HSE gives a Si atom (bonded to 4 Si at 2.35 to 2.37 Å; 3.3 Å from the defect's centre; 4.6 Å into the Si from the interface) at interstitial H (charge +1; 1.4 Å into the Si from the interface) in a stack of SiO2/Si(110) (remark: one small model of the interface) a q_IAO(Si) in the ground state of -0.01 e.
HSE gives a Si atom (bonded to 1 O at 1.62 Å, 2 N at 1.75 to 1.76 Å and 1 Si at 2.32 Å; 1.4 Å from the defect's centre; 2.0 Å into the amorphous SiO2 from the interface at the Si face (0001) of 4H-SiC) at an O vacancy (charge 0; 3.0 Å into the amorphous SiO2 from the interface at the Si face (0001) of 4H-SiC) in a stack of nitrided SiO2 on the (0001) and (000-1) faces of 4H-SiC (remark: one small model of the interface) a q_IAO(Si) in the ground state of 1.19 e.
HSE gives a Si atom (bonded to 2 Si at 2.33 to 2.35 Å and 2 Ge at 2.36 to 2.37 Å; 2.7 Å into the Si0.75Ge0.25 from the interface) in a stack of SiO2/Si0.75Ge0.25(110) strained to Si (remark: one small model of the interface) a q_IAO(Si) in the ground state of 0.03 e.
HSE gives a Si atom (bonded to 1 H at 1.48 Å and 4 O at 1.69 to 1.79 Å; bonded to the added H; 4.3 Å into the amorphous SiO2 from the interface) at interstitial H (charge -1; 5.2 Å into the amorphous SiO2 from the interface) in a stack of monoclinic HfO2(001) on amorphous SiO2 (remark: one small model of the interface) a q_IAO(Si) in the ground state of 1.52 e.
HSE predicts that a Si atom (bonded to 4 O at 1.61 to 1.63 Å; 5.7 Å into the amorphous SiO2 from the interface) in a stack of SiO2 on strain-free, (001)-oriented Si0.5Ge0.5 (remark: one small model of the interface; the alloy is an ordered stand-in) has a q_IAO(Si) in the ground state of 1.86 e.
HSE predicts that a Si atom (bonded to 4 O at 1.59 to 1.65 Å; 2.2 Å into the amorphous SiO2 from the Si/SiO2 interface at the channel's lower face) in a stack of La-doped HfO2/SiO2/Si(001) (remark: one small model of the interface) has a q_IAO(Si) in the ground state of 1.80 e.
HSE predicts that a Si atom (bonded to 3 O at 1.62 to 1.68 Å and 1 N at 1.75 Å; 4.4 Å from the defect's centre; 2.8 Å into the amorphous Si4O5N2 from the interface) at interstitial H (charge +1; 4.9 Å into the amorphous Si4O5N2 from the interface) in a stack of Si4O5N2/Si(001) (remark: one small model of the interface) has a q_IAO(Si) in the ground state of 1.74 e.
HSE predicts that a Si atom (bonded to 5 N at 1.81 to 1.92 Å; 3.1 Å into the amorphous Si3N4 from the interface at the N face (000-1) of Al0.25Ga0.75N) in a stack of Si3N4 on the polar faces of Al0.25Ga0.75N (remark: one small model of the interface) has a q_IAO(Si) in the ground state of 1.43 e.
HSE predicts that a Si atom (bonded to 1 O at 1.61 Å, 2 N at 1.67 to 1.80 Å and 1 Cl at 2.02 Å; bonded to the added Cl; 0.8 Å into the amorphous Si3N4 from the interface) at a Si dangling bond (backed by two N and one O) with added Cl (charge 0; 0.1 Å into the amorphous SiO2 from the interface) in a stack of Si3N4 capped with SiO2 (remark: one small model of the interface) has a q_IAO(Si) in the ground state of 1.48 e.